Computed values

Formula & Case & Method & Remark & Result \\
\hline
a-InGaO (In:Ga = 1:5) & O atom (neighbours Ga at 1.85 Å (which has 5 O), In at 2.04 Å (6 O), In at 2.24 Å (6 O)), defect-free, melt-quenched sample 2 & LAK ΔSCF on r2SCAN geometries & not checked against measurements; a learned potential made the glass & core-level O 1s binding-energy shift (relative to its element's mean in the defect-free film) -0.87 eV \\
the gas-phase dissociation (CH2SiCl2)2 → C2H4Cl3Si2 (SMILES Cl[Si]1C[Si](Cl)(Cl)C1) + Cl & parent molecule: 1,1,3,3-tetrachloro-1,3-disilacyclobutane & r2SCAN-D4//ωB97X-D3(BJ) & not checked against measurements & bond dissociation energy at 0 K 4.63 eV \\
NCO⁻ + Ga(NCO)₂ fragmentation channel in DEA to gaseous Ga(NCO)₃ & - & r2SCAN-D4//ωB97X-D3(BJ) & not checked against measurements & thermochemical threshold energy at 0 K 0.66 eV \\
amorphous In-Ga-Zn oxide (In:Ga:Zn = 1:4:1) & O atom (neighbours Ga at 1.81 Å (which has 3 O), Zn at 2.00 Å (5 O), Ga at 2.06 Å (5 O); 3.2 Å from the defect) at an O vacancy holding one H (charge 0; as H on metal; the missing O was bonded to 3 Ga; nearest metals Ga at 1.8 Å, Ga at 2.0 Å, Ga at 2.3 Å, In at 2.9 Å and Zn at 3.1 Å) & r2SCAN meta-GGA & not checked against measurements; a learned potential made the glass; the structure isn't a minimum in HSE06; this form is never the stable one in HSE06 & isotropic ¹⁷O hyperfine coupling -56.2 MHz; principal ¹⁷O hyperfine value (smallest in size) -37.5 MHz; principal ¹⁷O hyperfine value (middle in size) -37.7 MHz; principal ¹⁷O hyperfine value (largest in size) -93.4 MHz \\
a-SiO₂ (4.1 OH/nm²) after the reaction O-H* + Mo(NtBu)2(NMe2)2 → O-Mo(NtBu)2(NMe2)* + HNMe2 & reaction Mo(NtBu)2(NMe2)* + H2 → MoH(NtBu)2* + HNMe2, 1.45 nm² surface unit cell & r2SCAN+rVV10 & one patch of a glass that a learned potential made; the slab has a lower form & H-N distance at the transition state (a bond that the reaction forms) 1.46 Å; Mo-H distance at the transition state (a bond that the reaction forms) 1.89 Å; H-H distance at the transition state (a bond that the reaction breaks) 0.97 Å; Mo-N distance at the transition state (a bond that the reaction breaks) 2.13 Å; lower bound on the transition state's imaginary frequency 1146 cm-1; zero-point correction to the transition-state energy (relative to the separated reactants) 0.11 eV \\
amorphous InGaZnO4 & O atom (neighbours Zn at 1.93 Å (which has 4 O), Zn at 1.97 Å (4 O), Zn at 2.10 Å (4 O), In at 2.10 Å (5 O); 2.32 Å from the defect) at an O vacancy holding one H (charge -1; as H on metal; the missing O was bonded to 1 Ga and 3 Zn; nearest metals Zn at 1.8 Å, Zn at 1.9 Å, Zn at 2.0 Å, Ga at 3.0 Å and In at 3.3 Å) & LAK on r2SCAN geometries & such values missed their lab check; a learned potential made the glass; it may ionize in a larger cell; metals trap two of the electrons, and in HSE06 such forms are almost never as stable as charge +1; the sign means little, as η is near 1 & quadrupole coupling C_Q of ¹⁷O -2.34 MHz; field-gradient asymmetry η 0.99 \\
gas-phase conversion of InCl₃ to In(SiH₃)Cl₂ via silylation by SiH₄ with release of HCl & - & r2SCAN-D4//ωB97X-D3(BJ) & not checked against measurements & reaction enthalpy at 298 K 51.8 kJ/mol \\
bare Mo(110) slab & reaction [C4H7O]* + Mo(cht)(CO)3 → [C4H7O]Mo(cht)(CO)2* + CO (Mo(cht)(CO)3 = tricarbonyl(cycloheptatriene)molybdenum) at a full inhibitor layer of butanal (bound by butanal → C4H7O* + ½ H2; 5.9 per nm²), 1.54 nm² surface unit cell & r2SCAN+rVV10 & not checked against measurements; from a constrained structure, not a true saddle & transition-state energy (relative to the separated reactants) 3.49 eV; activation barrier (from the adsorbed state) 4.08 eV \\
Si(100)-(2×1), with one H on each dimer atom & band of the rock of CH3 bonded to Al (the highest in wavenumber of 3 such; one mode per cell) at the reacting site after the step Si-H* + AlMe3 → Si-AlMe2* + CH4, 1.2 nm² cell & DFT (PBEsol) & the product may have lower forms & harmonic wavenumber 706 cm-1 \\
a-InGaO (In:Ga = 3:1) & O atom (bonded to 4 In; 3.52 Å from the defect) at an O vacancy holding two H (charge 0; as two H on metals; the missing O was bonded to 3 In; nearest metals In at 1.9 Å, In at 2.1 Å, In at 2.1 Å, In at 3.7 Å and In at 3.7 Å) & r2SCAN meta-GGA & not checked against measurements; a learned potential made the glass; with the core hole its sign may differ & initial-state O 1s binding-energy shift (relative to its element's mean in the defect-free film) 0.17 eV; initial-state O 1s binding-energy shift (relative to the same atom without the defect) 0.03 eV \\
N-for-O substitution in amorphous In-Zn oxide with 1 In to every 3 Zn & O site, d(O–Zn) = 1.95, 2.00, 2.03 Å and d(O–In) = 2.05 Å in the defect-free cell & HSE06 hybrid DFT & a learned potential made the glass; not checked against measurements, and a related check on crystals missed; a single hole may be bound too weakly; one site in one model & transition level below conduction band (+1/0) 0.50 eV; transition level below conduction band (0/-1) 0.97 eV; transition level above valence band (+1/0) 1.48 eV; transition level above valence band (0/-1) 1.00 eV \\
amorphous indium gallium zinc oxide with an atomic ratio of In:Ga:Zn = 3:1:2 & In atom (neighbours O at 2.08, 2.14, 2.16, 2.18 and 2.25 Å; nearest metal In at 3.27 Å; 4.51 Å from the defect) at an O vacancy (charge +1; the missing O was bonded to 2 In and 1 Ga; nearest metals In at 1.9 Å, In at 2.1 Å, Ga at 2.3 Å, In at 3.3 Å and In at 3.7 Å) & r2SCAN meta-GGA & a learned potential made the glass; it may ionize in a larger cell; this form is never the stable one in HSE06 & net s spin on the atom (in its PAW sphere) 0.005 electrons; net p spin on the atom (in its PAW sphere) 0.002 electrons; net d spin on the atom (in its PAW sphere) 0.001 electrons \\
a free-standing (110) film of 8 cation layers cut from monoclinic (P21/c) HfO2 & with 1 × (O replaced by 2 Cl) on each face per 38 Å² cell & r2SCAN+rVV10 & not checked against measurements & spacing between cation layers 1 and 2 (counted from the surface, mean of both faces) 1.437 Å; spacing between cation layers 2 and 3 (counted from the surface, mean of both faces) 2.143 Å; spacing between cation layers 3 and 4 (counted from the surface, mean of both faces) 1.493 Å; spacing between cation layers 4 and 5 (counted from the surface, mean of both faces) 2.115 Å \\
the reaction CH3NH2* → CH2NH2* + H* on Sc/Si-terminated ScSi(010) (axes c < a < b) & - & rev-vdW-DF2 & - & C-H distance in the transition state (breaking bond) 1.69 Å; magnitude of the transition state's imaginary frequency (rigid slab) 985 cm-1; net Bader charge on the adsorbate in the transition state -0.71 e; zero-point correction to the forward barrier -0.21 eV \\
bare Ge(100)-p(2×2) buckled-dimer surface & etch step (*Ge)2(*GeF)GeF → (*Ge)2GeF2 + *Ge (F moving from its neighbour; once the site has reacted with 1 F2), surface unit cell of 1.28 nm² & transition-state theory on RPBE//r2SCAN+rVV10 & r2SCAN+rVV10 missed its lab check on barriers & log10 of the rate constant of crossing the barrier in s⁻¹ (25 °C) -9.5; log10 of the rate constant of crossing the barrier in s⁻¹ (250 °C) 0.1; log10 of the rate constant of crossing the barrier in s⁻¹ (600 °C) 5.2 \\
gas-phase ion-pair formation e⁻ + Se(tBu)Cl → Se(tBu)⁺ + Cl⁻ + e⁻ & - & ωB97M-V//ωB97X-D3(BJ) & not checked against measurements & thermochemical threshold energy at 0 K 7.56 eV \\
gas-phase dissociative ionization e⁻ + SnH3(NEt2) → SnH3 + NEt2⁺ (rearranged) + 2 e⁻ & - & ωB97M-V//ωB97X-D3(BJ) & not checked against measurements & thermochemical threshold energy at 0 K 7.59 eV \\
cyclo[C(CHC)CCCHCHCH] adsorbed on Ru(10-11) & - & rev-vdW-DF2 & - & shortest bond from adsorbate C to surface Ru 1.96 Å; longest C-C bond length within the adsorbate 1.47 Å \\
corundum (Al₂O₃) & substitutional Mo impurity at the Al site (Mo_Al), charge state +3, free-carrier scattering neglected, directionally averaged & HSE06 (partly with r2SCAN force constants) + T-matrix and Boltzmann transport & the same calculation in r2SCAN missed its lab check on dopants that give free carriers; the defect's scattering is probably a little low; may not be converged in the phonon mesh & lattice thermal conductivity at 300 K (1e17 defects/cm³) 37.3 W/(m K); lattice thermal conductivity at 300 K (1e18 defects/cm³) 37.1 W/(m K); lattice thermal conductivity at 300 K (1e19 defects/cm³) 34.9 W/(m K); lattice thermal conductivity at 300 K (1e20 defects/cm³) 25.0 W/(m K); lattice thermal conductivity at 300 K (1e21 defects/cm³) 11.7 W/(m K) \\
clean (110) surface of RuAl & surface Al atom (bonded to 6 Ru and 2 Al, and to O of the adsorbate; 0.2 Å above the adsorbate-free surface's top heavy atom) beside reacted AlMe2(OiPr) (split into C4H10AlO (on Al and Ru) and CH3 (on Ru)), surface coverage 1.00 nm⁻² & r2SCAN ΔSCF on r2SCAN+rVV10 geometries & its lab check passed, but had no case like this; other products may be lower & core-level Al 2p3/2 binding-energy shift (relative to the substrate's own line) 0.71 eV; initial-state part of the Al 2p3/2 shift (relative to the substrate's own line) 0.74 eV; final-state (screening) part of the Al 2p3/2 shift (relative to the substrate's own line) -0.03 eV \\
bare wz-ZnO(101̄0) & reaction ZnCl2* + CO(g) → ZnCl2(CO)* at a top Zn atom (originally bonded to 3 O), surface unit cell of 1.34 nm² & RPBE//r2SCAN+rVV10 & not checked against measurements; a state may be metastable & reaction energy of the ligand's uptake -0.16 eV \\
Si(CH3)2 adsorbed on Al-terminated θ-CuAl2(001) & - & rev-vdW-DF2 & - & shortest bond from adsorbate Si to surface Al 2.48 Å; C-H bond length within the adsorbate 1.10 Å; C-Si bond length within the adsorbate 1.90 Å \\
bare Ir(111) & C atom (bonded to O and 2 C, and to Ir of the surface; C-O 1.40 Å, C-C 1.49 to 1.51 Å, C-surface Ir 2.18 Å) of intact adsorbed acetylacetone (enol), coverage 0.98 per nm² & r2SCAN+rVV10 & - & height above the adsorbate-free surface's top heavy atom 2.1 Å \\
wurtzite-type AlN with lithium substituted on 8.33% and vanadium on 8.33% of the cation sites & fully relaxed Al₄₀Li₄V₄N₄₈ supercell, one special quasi-random structure & r2SCAN+rVV10 & not checked against measurements; only r2SCAN+rVV10 found the lowest electronic state & lattice constant a 3.135 Å; lattice constant c 4.938 Å \\